Simulation summary

K2Na2OSe [P4mm], +1.6% biaxial strain in the (100) plane, other dimensions held by PET-OMat-S (machine-learned potential) -> ΔE vs. the undeformed cell 2.148 meV atom⁻¹, average in-plane stress (tensile positive) 0.854 GPa
Al2NP [R3m], -1.5% biaxial strain in the (0001) plane by GGA-PBEsol -> ΔE vs. the undeformed cell 4.074 meV atom⁻¹, average in-plane stress (tensile positive) -3.209 GPa
HfTiSi2S8 [I-4m2, tetragonal], uniaxial strain ∥ [100]: -2.25%, transverse dimensions constant by r²SCAN -> ΔE vs. the undeformed cell 5.049 meV atom⁻¹, uniaxial tensile stress (negative in compression) -3.725 GPa
wurtzite ZnS [P63mc, hexagonal], [11-20] axis strained uniaxially by +1.2% by MS-PBEl -> ΔE vs. the undeformed cell 5.914 meV atom⁻¹, uniaxial tensile stress (negative in compression) 0.843 GPa
rhombohedral BaBiO3, (11-20) biaxial strain, ε = +1.5% by r2SCAN+rVV10 (remark: doubtful: the cells may differ in a second way, such as a distortion that only some of them made, so their differences needn't come from the stated change) -> ΔE vs. the undeformed cell 1.301 meV atom⁻¹
full-Heusler Co2FeAl, uniaxial strain ∥ [001]: -3.6%, transverse dimensions constant by EAM (force field) -> ΔE vs. the undeformed cell 11.59 meV atom⁻¹, uniaxial tensile stress (negative in compression) -8.651 GPa
In4Se3S [R3m, rhombohedral], [11-20] axis strained uniaxially by +1% by MACE-MPA-0+D3(BJ) (machine-learned potential) -> ΔE vs. the undeformed cell 0.508 meV atom⁻¹, uniaxial tensile stress (negative in compression) 0.550 GPa
Si4C3Ge [P-43m, cubic], (001) biaxial strain, ε = -0.5% by PET-OMAD-S (machine-learned potential) -> ΔE vs. the undeformed cell 0.495 meV atom⁻¹, average in-plane stress (tensile positive) -1.305 GPa
AlBN2 [P3m1, trigonal], (0001) biaxial strain, ε = -0.5% by PET-MAD-S 1.6 (machine-learned potential) -> ΔE vs. the undeformed cell 0.763 meV atom⁻¹, average in-plane stress (tensile positive) -3.017 GPa
3R-MoS2 [R3m, rhombohedral], [1-100] axis strained uniaxially by -2% by rVV10 -> ΔE vs. the undeformed cell 4.682 meV atom⁻¹, uniaxial tensile stress (negative in compression) -3.952 GPa
Al2SiTe [I-42d], +0.75% shear strain between [001] and [100] by GGA-PBEsol -> ΔE vs. the undeformed cell 0.168 meV atom⁻¹, tangential stress 0.275 GPa
zinc-blende GaN, [110]–[001] shear strain: +3% by PET-MAD-S 1.6 (machine-learned potential) -> ΔE vs. the undeformed cell 5.129 meV atom⁻¹, tangential stress 4.806 GPa
V3Cr2W7 [Immm, orthorhombic], (100) biaxial strain, ε = +2.4% by PET-OMAD-S (machine-learned potential) -> ΔE vs. the undeformed cell 17.80 meV atom⁻¹, average in-plane stress (tensile positive) 8.130 GPa
RbBrF2 [P63/mmc, hexagonal], [0001]–[1-100] shear strain: +1.5% by r²SCAN -> ΔE vs. the undeformed cell -0.029 meV atom⁻¹, tangential stress -0.020 GPa
scrutinyite (PbO2), [100] axis strained uniaxially by +0.5% by PET-OMAD-S+D3(BJ) (machine-learned potential) -> ΔE vs. the undeformed cell 0.092 meV atom⁻¹, uniaxial tensile stress (negative in compression) 0.445 GPa
Ge3Si [Pmma, orthorhombic], (010) biaxial strain, ε = -3% by vdW-DF3-opt2 -> ΔE vs. the undeformed cell 21.16 meV atom⁻¹, average in-plane stress (tensile positive) -4.969 GPa